| Crystal | Symmetry | Functional | Result |
|---|---|---|---|
| La7Bi | Fm-3m | r²SCAN | electrons per atom (filled shells, Bi 6p) 3.5; band centre from the Fermi level (filled shells, Bi 6p) -2.49 eV |
| C10H17ON | P1, triclinic | r2SCAN+rVV10 | electrons per atom (filled shells, N 2p) 3.6; band centre from the valence band top (filled shells, N 2p) -2.90 eV |
| Ca2Pt6GeP | Pmmn | r²SCAN | electrons per atom (filled shells, P 3p) 3.6; band centre from the Fermi level (filled shells, P 3p) -5.50 eV |
| TaTe2 | Fmm2, orthorhombic | r2SCAN+rVV10 | electrons per atom (filled shells, Ta 5d) 4.0; band centre from the Fermi level (filled shells, Ta 5d) -2.33 eV; electrons per atom (filled shells, Te 5s) 1.8; band centre from the Fermi level (filled shells, Te 5s) -11.14 eV; electrons per atom (filled shells, Te 5p) 4.2; band centre from the Fermi level (filled shells, Te 5p) -2.79 eV |